Simulation summary

compound  system  method  remark  electric quadrupole coupling constant C_Q of the O-17 nucleus [MHz]
amorphous In-Ga-Zn oxide (In:Ga:Zn = 2:3:1)  O atom (bonded to 3 In at 2.01 to 2.16 Å), defect-free, quenched sample 8  r2SCAN with semicore states  such values missed their lab check; a learned potential made the glass  4.43